First-principles data

single N2 molecule in an interstitial position in amorphous InGaZnO4 cooled from the melt at 270 K/ps, mean over sites beside voids by HISS (remark: a learned potential made the glass; not checked against measurements; a lower hop is often missed; one hop doesn't show how mobile it is) -> lowest Em (single N2 hop, q = 0) 2.00 eV